Calculated properties

GGA-PBEsol run on Mo5B6 [Cmmm, #65], keeping the Ta5B6 lattice finished: N(E) within ~0.4 eV of EF = 0.472 states/eV per atom
GFN1-xTB (tight binding) run on PbSi4C5 [I-4m2, #119] finished: mean atomic volume = 12 Å³ per atom
GGA-PBE run on AgCuCl2 [P3m1, #156], +2.4% (0001) biaxial strain finished: mean atomic volume = 24 Å³ per atom
GGA-PBE run on Li2SbNbO6 [R3, #146] finished: electron effective mass = 0.71 m0
GGA-PBE run on Cr6RuIrN2 [P4/mmm, #123] finished: N(E) within ~0.2 eV of EF = 1.282 states/eV per atom
PET-OMat-S (machine-learned potential) run on Mg3CTe [Pm-3m, #221], -0.8% (001) biaxial strain finished: mean atomic volume = 18 Å³ per atom
GGA-PBE run on V2TaCrC4 [C2/m] finished: total magnetic moment per atom = 0.1 Bohr magnetons per atom
DFT-LDA run on LuLaRu6Ge4 [P6/mmm], at 3 GPa finished: N(E) within ~0.4 eV of EF = 0.877 states/eV per atom